[DFT (r2SCAN)] Zn5Cu6Ge (P2/m): cell parameter a = 4.455 Å, cell parameter along the b axis = 5.342 Å, c-axis length = 6.590 Å, mass per unit volume = 8.539 g/cm3, average nearest-neighbor distance ⟨dNN⟩ = 2.561 Å, lattice angle β of the conventional cell = 104.5 °
[DFT (PBEsol)] Al2GaCu3Se6 (C2): isotropic shear modulus μ (Hill approximation) = 30.08 GPa, Hill-averaged Young's modulus = 79.29 GPa, Voigt-Reuss-Hill Poisson ratio ν_VRH = 0.318
[DFT (r2SCAN)] (11-20)-oriented Cu3AgTi2 surface (P3m1), d_slab = 4.0 Å: density of electronic states g(E) within roughly 0.2 eV on either side of the Fermi level = 0.885 states/eV per atom
[DFT (r2SCAN)] Al8AgCuRh2 (P-1), neutral copper antisite on the aluminum site (site 2 of 4), 24-atom supercell: density of electronic states g(E) within roughly 0.4 eV on either side of the Fermi level = 0.227 states/eV per atom
[r2SCAN+rVV10] (1 0 0)-oriented Sc4SiPS2 surface (I-4m2), d_slab = 13.1 Å: theoretical band gap Eg = 0.0 eV
[DFT (PBEsol)] Sc5RhAg4 (P4/mmm), (101) surface, 6.5 Å film (remark: doubtful): density of electronic states g(E) within roughly 0.2 eV on either side of the Fermi level = 1.026 states/eV per atom
[hybrid DFT (HSE06)] Zn4HgS3Te2 (Cm): theoretical lowest direct band-gap energy E_dir = 1.563 eV
[hybrid DFT (HSE06)] pyroxene-type GaBiO3: atomic volume = 14 Å^3/atom
[r2SCAN+rVV10] strontium arsenide (Immm): atomic volume = 40 Å^3/atom
[MS-PBEl] FeAuSb4 (P2/m), (110) surface, 12.5 Å film: vacuum work function = 4.6 eV
[hybrid DFT (HSE06)] VNi3Se4 (P-43m), neutral Se vacancy, 32-atom cell, from the pure elements (remark: doubtful: it includes the strain energy of another functional's geometry): E_form = 2.4 eV
[DFT (PBEsol)] Bi2Ba4S (C2/m): theoretical lowest direct band-gap energy E_dir = 0.313 eV
[N12] (1 1 0)-oriented Zn2CuTi3 surface (P4/mmm), d_slab = 5.9 Å (remark: doubtful: it includes the strain energy of another functional's geometry): surface energy γ = 1.9 J m⁻²
[DFT (r2SCAN)] ZnRuCa (C2/m), magnesium-on-calcium substitution, sublattice concentration 1/12: density of electronic states g(E) within roughly 0.4 eV on either side of the Fermi level = 0.561 states/eV per atom
[DFT (PBEsol)] Ta3W4Cr (P4/mmm) (remark: without LO-TO splitting): top zone-centre optical mode = 311 cm-1
[DFT (r2SCAN)] Ir7Mo (Fm-3m), neutral molybdenum antisite on the iridium site (next to 12 Ir), 32-atom supercell, Ir-rich conditions (remark: doubtful): E_form = 0.0 eV
[DFT (r2SCAN)] Al3Ga3ScN7 (R3m), carbon-on-nitrogen substitution (site 4 of 7), doped with 3.57% carbon: cell parameter a = 2.965 Å, c-axis length = 50.91 Å, average of the 6 shortest interatomic distances from the doping site = 2.133 Å, relative change in volume per atom = 0.502 %
[DFT (r2SCAN)] (0 1 0)-oriented KCsC2 surface (Pnma), d_slab = 14.6 Å: ionisation energy = 3.6 eV
[rev-vdW-DF2] Sn3Mg4Ba2Sb (P-4m2), germanium-on-antimony substitution, sublattice concentration 1/4 (remark: doubtful: it includes the strain energy of another functional's geometry): substitution energy = 0.3 eV
[sX-LDA] (1 1 0)-oriented CaNaP surface (F-43m), d_slab = 19.0 Å: ionisation energy = 4.2 eV
[BLYP] SnCu2BeTe4 (I-4): theoretical ε(lowest unoccupied) − ε(highest occupied) = 0.060 eV
[DFT-LDA] Rb2MgHF3 (Immm), (100) surface, 4.0 Å film (remark: doubtful: it includes the strain energy of another functional's geometry): surface energy γ = 0.4 J m⁻²
[N12-SX] (0 1 0)-oriented GaIn4As3Sb2 surface (Cm), d_slab = 8.7 Å: theoretical band gap Eg = 1.5 eV
[hybrid DFT (HSE06)] TiHfGe4 (C2/m), zirconium-on-titanium substitution, sublattice concentration 1/6 (remark: doubtful: it includes the strain energy of another functional's geometry): substitution energy = -0.5 eV
[M08-SO] RbCsS2 (Imm2), selenium-on-sulfur substitution, doped with 4.17% selenium (remark: doubtful: the step to a band edge, which was taken from another method's bands, may not hold here): theoretical largest energy gap near the Fermi level = 3.934 eV, theoretical ε(lowest unoccupied) − ε(highest occupied) = 3.934 eV
[DFT (r2SCAN)] ZrCoGe (P4/nmm), (100) surface, 3.8 Å film: density of electronic states g(E) within roughly 0.2 eV on either side of the Fermi level = 0.800 states/eV per atom
[DFT-LDA] V3TaSe10 (Pm) (remark: doubtful: it includes the strain energy of another functional's geometry): enthalpy of mixing ΔH_mix from the Pmmn end members V2Se5 and Ta2Se5 = 2.928 meV per atom
[PET-OMat-S (machine-learned potential)] In2Pt5Rh (Pbam), neutral rhodium antisite on the indium site, pure-element reservoirs, 32-atom supercell: E_form = 1.5 eV
[DFT (PBEsol)] GaInRb2As2O (Cm) (remark: doubtful): ε∞ (isotropic average) = 8.145, n∞ (orientational average) = 2.854
[PET-OMat-S (machine-learned potential)] (0 1 0)-oriented NiFeTi4 surface (Cmmm), d_slab = 14.3 Å: surface energy γ = 1.8 J m⁻²
[DFT (r2SCAN)] Co5TaTi6 (Immm): theoretical band gap Eg = 0.0 eV
[DFT (r2SCAN)] ReZnF6 (R-3): largest atomic spin magnetic moment = 1.787 μ_B